Crystal, Space group, Theory, Result, lab value
Ba2LaWO6, C2/m, r²SCAN+U, Néel temperature TN 26 K; mean-field transition temperature TMF 63 K; Weiss constant θ -64 K; magnon band width 33 meV; maximum spin wave speed c_max 23 km s⁻¹, -
CoO6PtSr3, C2/c, r²SCAN+U, ρ_calc 6.80 g/cm³, -
Ir2Sr3Zn3, Cmcm, r2SCAN, iridium 5d occupation number per atom 8.8; centroid of the occupied Ir 5d PDOS (EF = 0) -1.98 eV; zinc 3d occupation number per atom 10; centroid of the occupied Zn 3d PDOS (EF = 0) -7.19 eV, -
Cu4Sc3Si2Sn2, Immm, r2SCAN, mean net atomic charge of Sc from Bader analysis 1.53 e; mean net atomic charge of Cu from Bader analysis -0.32 e; mean net atomic charge of Sn from Bader analysis -1.07 e; mean net atomic charge of Si from Bader analysis -0.57 e, -
Ge2LuTc4, Cmmm, r2SCAN, reflectance dip wavelength 690 nm; reflectance R(λ_dip) 47 %, -
Al3B4O12Pu, C2, r²SCAN shifted to the HSE06 gap, "n (λ = 589 nm, E at 44° to a) 1.69; refractive index at 21° from [001] at a wavelength of 589 nm 1.75; refractive index nb at 589 nm 1.75", -
Ba6Co6FO16, Cm, HSE06, maximum absolute local magnetic moment on Co (atomic-sphere integration) 2.79 μB; maximum absolute local magnetic moment on O (atomic-sphere integration) 0.24 μB, -
C12H7Br3O, P-1, r²SCAN+rVV10, energy above the ground-state hull 254 meV atom⁻¹; cohesive energy (E_coh) 5.05 eV/atom; ρ_calc 2.28 g/cm³, -
DyAgGe, P-62m, r2SCAN, avg. Bader vol. (Dy) 17.2 Å^3; avg. Bader vol. (Ag) 20.8 Å^3; avg. Bader vol. (Ge) 23.4 Å^3, -
AlBLa2Pt6, I4mm, r2SCAN, mean net atomic charge of La from Bader analysis 1.73 e; mean net atomic charge of Pt from Bader analysis -0.98 e; mean net atomic charge of Al from Bader analysis 2.14 e; mean net atomic charge of B from Bader analysis 0.30 e, -
Ge3I5La6, C2/m, r²SCAN+rVV10, bulk resistivity times mean free path along the axis where the product is largest 415 ×10⁻¹⁶ Ω m², -
Ni6RhV2, C2/m, r2SCAN, "optical dielectric constant (real part, 633 nm) -7.1; ε2 at 633 nm 48", -
S2Sn, R-3m, r²SCAN+rVV10, bandgap pressure coefficient αP -165 meV/GPa; computed change in band gap per unit volumetric strain 4.12 eV; computed volume deformation potential of the minimum direct band gap 3.89 eV; incompressibility K 25.0 GPa, S2Sn (P-3m1): bulk modulus 27.9 GPa
monoclinic GeP, -, r²SCAN+rVV10 shifted to the HSE06 gap, refractive index in the long-wavelength limit 3.38; ε∞ 11.4; refractive index at 589 nm 3.94; long-wavelength refractive-index anisotropy 0.043; refractive-index anisotropy at 589 nm 0.157; direct absorption onset at α = 1 μm⁻¹ 1.63 eV, -
Ac2MnPuS6, R-3, r²SCAN shifted to the HSE06 gap, refractive index in the long-wavelength limit 2.81; ε∞ 7.91; refractive index at 589 nm 2.53; long-wavelength refractive-index anisotropy 0.246; refractive-index anisotropy at 589 nm 0.757; direct absorption onset at α = 1 μm⁻¹ 1.48 eV, -
AsNb2Zr, Cmcm, r2SCAN, R at λ = 450 nm 50 %; R at λ = 550 nm 53 %; R at λ = 633 nm 52 %; R at λ = 650 nm 52 %, -
Pd, R-3m, HSE06, computed band gap 0.0 eV, "Pd (phase not stated): band gap 0 eV (a metal, no gap)"
B12Ba7Ir12, R-3m, r2SCAN, volume magnetization μ0M 0.019 T; spin polarization at EF -3 %, -
La6Ru2RhAu, R3, r2SCAN, Rh-site Vzz -6.00 ×10²¹ V/m²; Rh quadrupolar asymmetry parameter ηQ 0.00, -
AgCa6Ir2, Immm, r2SCAN, avg. Bader vol. (Ca) 18.0 Å^3; avg. Bader vol. (Ir) 45.7 Å^3; avg. Bader vol. (Ag) 49.6 Å^3, -
PrPtSi, I41md, r2SCAN, V/N 22 Å3/atom, -
F2InV, R-3m, r²SCAN+U+rVV10, magnetic moment 0.0 μB/atom, -
Sc2Au, P-62m, r2SCAN, V/N 22 Å3/atom, -
I6LiU, P-31m, r²SCAN+rVV10, avg. Bader vol. (Li) 4.0 Å^3; avg. Bader vol. (U) 20.4 Å^3; avg. Bader vol. (I) 48.9 Å^3, -